{"compound": "second intermediate of Si–Si bond scission in Si(OH)3–SiF3 (Si cluster model) by aqueous HF2⁻", "system": "3 further explicit waters, etchant at 1 mol/L, associative path; at this point: with the bond broken and a new group on the center", "method": "B3LYP-D4/C-PCM", "internuclear distance of the scissile Si–Si bond to the leaving group [angstrom]": 5.062, "new Si–F bond length [angstrom]": 1.615, "angle between the newly bound group and the leaving group at the reaction center [deg]": 109}